DFT results

When the gas-phase reaction WO(OiPr)4 → WO(OH)(OiPr)3 + propene is calculated with PBE0-D3(BJ) (remark: not checked against measurements), the one-step enthalpic barrier at 298 K is 218.3 kJ/mol and the entropy change from reactants to transition state at 298 K and 1 bar, one step is 3 J/(mol K).

We ran harmonic transition-state theory on optB88-vdW//rev-vdW-DF2 on the surface step CuCl* + H* → Cu* + HCl* on the Cu(111) surface (remark: the same calculation in rev-vdW-DF2 missed its lab check on barriers; only an estimate, as no saddle converged) and found that its log10(kf/s⁻¹) at 200 °C, per site at unit coverages is 2.1, its log10(kf/s⁻¹) at 300 °C, per site at unit coverages is 4.3, its log10(kf/s⁻¹) at 400 °C, per site at unit coverages is 5.8 and its log10 of the reverse rate constant in s⁻¹ at 300 °C, per site at unit coverages is 12.4.

When the gas-phase ion-pair formation e⁻ + SnCl2(OH)2 → SnCl2(OH)⁺ + OH⁻ + e⁻ is calculated with ωB97M-V//ωB97X-D3(BJ) (remark: not checked against measurements), the thermochemical threshold at 0 K is 10.42 eV.

We ran PBE0-D3(BJ) on r²SCAN+rVV10 geometries on one Ar atom in amorphous SiC:H dielectric whose H atomic fraction is 42% (represented by Si40C44H60) (at one cell's bottleneck, centred 0.98 Å from the nearest atom of the undisturbed glass, closest contact Ar to H 2.23 Å) (remark: not checked against measurements; the glass is a bond-switching model; the top is approximate, as no saddle converged) and found that its overall permeation barrier along the optimal minimum-energy path (MEP) through the glass, referenced to the isolated gas species is 2.44 eV and its activation energy for diffusion, from the most stable site to the top of the easiest path through the glass is 2.40 eV.

We ran r2SCAN meta-GGA on a Si vacancy defect next to O on the N site (Vac_Si–O_N) in Si2N2O (disilicon dinitride oxide) (Cmc21, orthorhombic) (charge -3, C1 symmetry, atom: the defect's O, with 2 Si as neighbours) and found that its ∠(Si–O–Si) is 163 degrees.

When an O atom (bonded to 2 In and 1 Ga; 2.63 Å from the defect) at an O vacancy (charge 0; the missing O was bonded to 1 In, 1 Ga and 1 Zn; nearest metals Ga at 1.5 Å, In at 1.7 Å, Zn at 2.3 Å, In at 3.2 Å and Zn at 3.4 Å) in In-Ga-Zn oxide (amorphous, 4:2:3 metal atomic ratio) is calculated with LAK on r²SCAN geometries (remark: such values missed their lab check; a learned potential made the glass), the oxygen-17 quadrupolar coupling C_Q is 4.46 MHz.

We ran harmonic transition-state theory on r²SCAN+rVV10//rev-vdW-DF2 on the surface step Ru(CH2CHCH2)* + O* → Ru* + CH2CHCH2O* on the Ru(0001) surface (remark: the same calculation in rev-vdW-DF2 missed its lab check on barriers; the saddle is only one stage's, and another may be higher; DFT didn't follow the whole path) and found that its log10(kf/s⁻¹) at 200 °C, per site at unit coverages is -11.6, its log10(kf/s⁻¹) at 300 °C, per site at unit coverages is -7.4, its log10(kf/s⁻¹) at 400 °C, per site at unit coverages is -4.5 and its log10 of the reverse rate constant in s⁻¹ at 300 °C, per site at unit coverages is 2.0.

When the reaction Mo(N(CH3)2)4* + H* → Mo(N(CH3)2)3* + HN(CH3)2* on Si-terminated tetragonal MoSi2(112) is calculated with rev-vdW-DF2 (remark: this method missed its lab check; the path may rise further; only an estimate, as no saddle converged), the activation barrier from reactants adsorbed at infinite separation is 0.73 eV.

When adsorbed Ta(C2H5)Cl4 on Al-terminated Al3Ta(110) is calculated with rev-vdW-DF2 (remark: this method missed its lab check), the reaction energy to form it from solid tantalum and gaseous CH4, HCl and H2 is -3.72 eV.

We ran PBE0-D3(BJ)//ωB97X-D3(BJ) on the gas-phase dissociative electron attachment e⁻ + FeCp(CO)2 → Fe(CO)2⁻ + Cp (remark: not checked against measurements; the double hybrid and the other functionals disagree; a ground state's spin is unsure) and found that its thermochemical threshold at 0 K is 2.80 eV.

When Sn substituting for Al at the (211) twin boundary in θ-CuAl2 (one solute atom per 0.74 nm²) is calculated with RPBE (remark: not checked against measurements), the solute binding energy at the most stable site relative to a substitutional site in bulk CuAl2, negative if bound is -0.10 eV.

When N-for-O substitution at the (110)-plane 180° ferroelectric domain wall in o-phase (Pca2_1) Hf0.5Zr0.5O2 (with the tetragonal pattern reversed and the polar layers in register, cations ordered in planes that alternate along c, charge -1, defect at (0.25, 0.75, 0.25) of the non-polar parent's cell, 3-fold O site, one defect per 74 Å² of wall, wall moving with oxygen crossing the cation plane) is calculated with r²SCAN on r²SCAN+rVV10 geometries (remark: not checked against measurements; depends on the cell's width; uncorrected for its images' field, which can attract the wall), the activation energy of the single wall step that crosses the defect, taken in the easier direction is 0.237 eV, the energy barrier for the DW to step through the point defect, hard direction of motion is 0.362 eV, the Ea for domain-wall motion past the defect (overall, easy direction) is 0.387 eV and the highest overall energy barrier for domain-wall motion past the defect in the harder direction is 0.388 eV.

When adsorbed NH2 on CH3-terminated amorphous SiO2, with 4.1 CH3 per nm² bonded to surface Si (coverage 0.69 per nm², intact) is calculated with HSE06-D3//r²SCAN+rVV10 (remark: not checked against measurements; one small patch, and a learned potential made the glass), the electronic adsorption energy ΔE_ads, exothermic negative is -0.37 eV.

We ran LAK on r²SCAN geometries on Si-substituted β-Ga2O3 (C2/m, Si on Ga sites, Si/(Si+Ga) = 8.33 at.%, 3.2×10²¹ cm⁻³) (periodic array of neutral dopants, site beside 4 O, at the undoped r2SCAN lattice, no spin-orbit coupling) (remark: not checked against measurements) and found that its electron–dopant scattering potential (rms matrix element × cell volume) for states 0.87 Å⁻¹ apart and 1.74 eV from the band edge is 5 eV Å³.

We ran DD-RSH-CAM on substitutional Mo on the Ga site (Mo_Ga) in GaAl7N8 (Cm, monoclinic) (an ordered alloy) and found that its most positive stable charge state is 3 e and its minimum stable charge q_min is -2 e.

We ran HSE06 hybrid DFT on substitutional Na on the Si site (Na_Si) in GeSi3 (P-4m2, tetragonal) (an ordered alloy, on the 2g site with 2 Si + 2 Ge neighbours at a mean 2.38 Å, with the pure elements as reservoirs) (remark: not checked against measurements) and found that its energy of defect formation with the Fermi level at the gap centre is 3.78 eV, its equilibrium charge state for a mid-gap Fermi level is 0.00 e, its ΔEf(q = +1) with the Fermi energy at the VBM is 3.56 eV, its ΔEf(q = 0) with the Fermi energy at the VBM is 3.78 eV, its ΔEf(q = -1) with the Fermi energy at the VBM is 4.60 eV and its ΔEf(q = -2) with the Fermi energy at the VBM is 5.50 eV.

We ran r²SCAN+rVV10 on the reaction Ge-H* + MoO2Cl2 → Ge-MoO2Cl* + HCl (ligand exchange on a hydrogen-ended surface) on Ge(111), with one H on each top Ge atom (1.25 nm² cell) (remark: not checked against measurements) and found that its adsorption energy before reaction (negative if bound) is -0.32 eV, its overall reaction energy, from separated reactants to separated products is 0.46 eV, its E_rxn with the gaseous product still adsorbed, relative to the separated reactants is 0.39 eV and its ΔE_des of the gaseous product is 0.07 eV.

We ran CCSD(T)//ωB97X-D3(BJ) on the gas-phase dissociative ionization e⁻ + Ti(NH2)(NMe2) → Ti(NH2)⁺ + NMe2 + 2 e⁻ (remark: not checked against measurements; a structure keeps a stray imaginary mode) and found that its thermochemical threshold at 0 K is 10.10 eV.

We ran r2SCAN meta-GGA on a Ga atom (bonded to 4 O; 2.92 Å from the defect) at interstitial H (charge -1; as H on metal; nearest metals Ga at 1.5 Å, Ga at 2.9 Å, Ga at 2.9 Å, Ga at 3.0 Å and Ga at 3.3 Å) in Ga2O3 in the amorphous phase (remark: not checked against measurements; a learned potential made the glass; usually not the lowest form at this charge; without the cell's charged background, about 0.2 eV higher per unit of positive charge; with the core hole its sign may differ) and found that its initial-state Ga 1s core-level binding energy shift relative to the Ga average in the defect-free film is -0.05 eV and its initial-state chemical shift of the Ga 1s XPS binding energy from the same atom's defect-free value is -0.18 eV.

When interstitial H in amorphous In-Ga-Zn oxide (In:Ga:Zn = 10:1:1) (177-atom sample no. 2) is calculated with HISS + transition-state theory with r²SCAN prefactors (remark: a learned potential made the glass; the activation energy is too high, to judge by measurements), the Arrhenius activation energy of the defect diffusivity (q = +1, 100–400 °C) is 1.88 eV and the log10 of the Arrhenius prefactor of the diffusivity in cm²/s for charge +1 between 100 and 400 °C is 0.7.

We ran HSE06-D3//r²SCAN+rVV10 on SiH(NMe2)3 adsorbed on chlorinated monoclinic HfO2(-111), with 2.3 terminal Cl and 6.9 bridging Cl per nm² (coverage 0.76 per nm², intact) (remark: not checked against measurements) and found that its electronic adsorption energy ΔE_ads, exothermic negative is -0.82 eV.

When the reaction Al(hfac)* + F* + Hhfac(g) → Al(hfac)2* + HF(g) at a top Al atom (originally bonded to 2 O and 2 F) on a-Al2O3 surface, F surface density 7.2 nm⁻² (1.11 nm² cell) is calculated with r²SCAN+rVV10 (remark: not checked against measurements; a state may be metastable; crowded by its periodic images; one patch of a glass that a learned potential made; the surface is metastable, as it has a lower form), the reaction energy of ligand uptake is -0.14 eV.

When one impact of a neutral 14 eV Ar atom on (0001) surface of graphite (incident at 45° from the normal, on a line that passes 2.00 Å from C at the top and 1.01 Å from C at the top, slab at 0 K, depths below the host's highest atom, negative above it) is calculated with r²SCAN molecular dynamics (remark: one trajectory, not a mean), the distance between the projectile and the closest atom at time 1.3 fs is 3.47 Å, the distance between the projectile and the closest atom at time 9.2 fs is 3.02 Å, the distance between the projectile and the closest atom at time 17.2 fs is 2.67 Å, the distance between the projectile and the closest atom at time 25.3 fs is 2.47 Å, the distance between the projectile and the closest atom at time 34.4 fs is 2.11 Å and the distance between the projectile and the closest atom at time 38.6 fs is 2.04 Å.

We ran r²SCAN + Landauer transport on the CsCl-type NiAl(110) / about 10 Å of melt-quenched Ti2ON / CsCl-type NiAl(110) junction (mean of 3 small samples, listed from the bottom up, close-packed rows parallel) (remark: this method missed its lab check on sharp joins of pure metals; a learned potential made the glass) and found that its resistance-area product is 4.81 fΩ m².